crystal  space group  theory  formation energy from the elements [eV/atom]  measured
rhombohedral silver chromium diselenide  No. 160  r²SCAN+rVV10  -0.57  -
Hg2IBr  I4mm  r²SCAN+rVV10  -0.39  -
TlMnF4  C2/c  PBE  -2.28  -
orthorhombic iron orthotantalate  No. 65  r²SCAN+U  -2.56  -
CuMnCl4  C2/c  r2SCAN  -1.17  -
orthorhombic MoOF  No. 31  r²SCAN+U  -2.27  -
cubic NaThReH6  No. 216  r2SCAN  -0.47  -
cubic CuBe2  No. 227  r2SCAN  -0.15  -
orthorhombic KVCl3  No. 62  r²SCAN+U+rVV10  -1.88  KVCl3 (phase not stated): formation enthalpy = -235.1 kcal/mol
Mn3Co4Ge  I4/mmm  r2SCAN  -0.19  -
triclinic cobalt(III) fluoride  No. 2  r²SCAN+U  -2.10  CoF3 (R-3c): formation enthalpy = -790 kJ/mol, or -2.05 eV/atom (298 K)
trigonal K2MoS3  No. 150  r2SCAN  -1.09  -
tetragonal CrSnSbO6  No. 102  r²SCAN+U  -1.99  -
monoclinic CuPdTi2Se4  No. 12  r²SCAN+rVV10  -0.87  -
monoclinic BiBO  No. 5  r²SCAN+rVV10  -2.33  -
rhombohedral Pb2TeSe  No. 166  r²SCAN+rVV10  -0.57  -
triclinic Y2Hf2Zr3O13  No. 1  PBE  -3.48  -
tetragonal NaVO2  No. 141  r²SCAN+U  -2.31  -
hexagonal UPdBi  No. 186  r2SCAN  -0.55  -
tetragonal beryllium carbonate  No. 136  r2SCAN  -2.01  BeCO3 (phase not stated): formation enthalpy = -1024 kJ/mol
Cs2KOsO6  Pmn21  r2SCAN  -1.44  -
tetragonal Tl2HgCl4  No. 123  r²SCAN+rVV10  -0.99  -
orthorhombic Nb3Ru  No. 65  r2SCAN  -0.08  -
monoclinic chromium difluoride  No. 14  r²SCAN+U  -2.62  CrF2 (monoclinic, P21/c): formation enthalpy = -2.678 eV/atom (298 K)